formula; case; method; remark; reaction energy (electronic) [eV]; ΔG_rxn (200 °C, each gas at 1 bar) [eV]; ΔG_rxn (300 °C, each gas at 1 bar) [eV]; ΔG_rxn (400 °C, each gas at 1 bar) [eV]
reaction Mo((CH3)3CN)2(N(CH3)2)2(g) + NH3(g) → Mo(s) + 5 CH3NCH2(g) + 2 CH4(g); -; r²SCAN+rVV10//rev-vdW-DF2; this method missed its lab check, putting depositions too far uphill; 5.45; 1.18; 0.40; -0.38
the reaction Ru(Me-amd)2(CO)2(g) + 2/5 (CH3)3CNH2(g) → Ru(s) + 16/5 CH3NHCHCH2(g) + 2 CO(g) + 3/5 N2(g); Me-amd: N,N'-dimethylacetamidinate; rev-vdW-DF2; this method missed its lab check, putting depositions too far uphill; 3.86; 0.46; -0.19; -0.84